Calculated properties

[transition-state theory on optB88-vdW//r2SCAN+rVV10] Cu2O(100) model of the Cu native oxide, with 5.6 bridging OH sites per nm², reaction O-H* + Mo(NtBu)2(NMe2)2 → O-Mo(NtBu)(NHtBu)(NMe2)2* (Mo(NtBu)2(NMe2)2 = bis(tert-butylimido)bis(dimethylamido)molybdenum), A = 1.43 nm², P = 10 Pa (remark: r2SCAN+rVV10 missed its lab check on sticking probabilities; a higher saddle may lie on the way; an unconfirmed saddle; from a constrained structure, not a true saddle; with estimated vibrations): log10 of the rate constant from the adsorbed state in s⁻¹ at 250 °C = 5.0